DFT results

| crystal | theory | remark | result |
|---|---|---|---|
| Ru_B in free-standing monolayer h-BN | rev-vdW-DF2 | depends on the cell's size; not checked against measurements | neutral formation energy referenced to hcp Ru and α-B 7.81 eV |
| CH at the S site of a free-standing CdI2-type (1T) ZrS2 monolayer | hybrid DFT (HSE06) | a lower bound, as the guest's own compounds aren't counted; not checked against measurements | ΔHf of the neutral defect, Zr-rich, C referenced to graphite and H to H2 gas 1.53 eV; ΔHf of the neutral defect, S-rich, C referenced to graphite and H to H2 gas 4.18 eV |
| F-on-Se substitutional defect in suspended monolayer 2H-WSe2 subjected to 4% equibiaxial tension | rev-vdW-DF2 | a lower bound, as the guest's own compounds aren't counted; not checked against measurements | formation energy at q = 0 under tungsten-rich conditions with F2 gas as the fluorine source -0.88 eV; formation energy at q = 0 under selenium-rich conditions with F2 gas as the fluorine source -0.20 eV |
| W-on-Mo substitutional defect in suspended monolayer 2H-MoS2 subjected to 4% equibiaxial tension | hybrid DFT (HSE06) | a lower bound, as the guest's own compounds aren't counted; not checked against measurements | E_form of the neutral defect, Mo-rich, W reference: bcc bulk 0.13 eV; E_form of the neutral defect, S-rich, W reference: bcc bulk -2.64 eV |